{"compound": "Hf5S3Se5Te2", "space_group": "P3m1, No. 156", "system": "neutral Se-on-S antisite defect (site 3 of 3), 45 atoms per supercell", "method": "rVV10", "density of states within about 0.4 eV of the Fermi energy [states/eV per atom]": 0.244}
{"compound": "TaRhZn2", "space_group": "Cmm2, No. 35", "method": "DFT-r2SCAN", "density of states within about 0.4 eV of the Fermi energy [states/eV per atom]": 0.403, "Voigt–Reuss–Hill shear modulus [GPa]": 68.75, "VRH-averaged elastic modulus E [GPa]": 179.8, "Poisson's ratio (Voigt–Reuss–Hill average)": 0.308, "isotropic aggregate VP [km/s]": 4.610, "isotropic aggregate VS [km/s]": 2.429}
{"compound": "Y4Ir7Ge6", "space_group": "Im-3m", "method": "MS-PBEl", "density of states within about 0.4 eV of the Fermi energy [states/eV per atom]": 0.372}
{"compound": "SrPt4In", "space_group": "F-43m, No. 216", "method": "WC", "density of states within about 0.4 eV of the Fermi energy [states/eV per atom]": 0.420}
{"compound": "LiBC", "space_group": "P-6m2", "method": "GAM", "density of states within about 0.4 eV of the Fermi energy [states/eV per atom]": 0.057, "Voigt–Reuss–Hill shear modulus [GPa]": 119.2, "VRH-averaged elastic modulus E [GPa]": 282.3, "C11 [GPa]": 646.8, "C12 [GPa]": 85.35, "C13 [GPa]": -18.84}
{"compound": "Mn (manganese)", "space_group": "P6_3/mmc, No. 194", "system": "neutral single vacancy (site 2 of 2), 36 atoms per supercell", "method": "DFT-PBEsol", "density of states within about 0.4 eV of the Fermi energy [states/eV per atom]": 1.379}
{"compound": "InGa2Sb3", "space_group": "C2, No. 5", "system": "Hg dopant on an In site, site fraction 1/6", "method": "DFT-r2SCAN", "density of states within about 0.4 eV of the Fermi energy [states/eV per atom]": 0.354}
{"compound": "CuMnGaSe3", "space_group": "P1, No. 1", "method": "DFT-PBEsol", "density of states within about 0.4 eV of the Fermi energy [states/eV per atom]": 0.172, "spin polarization near the Fermi level [%]": -53.31, "maximum spin magnetic moment on a single atom [μ_B]": 4.161}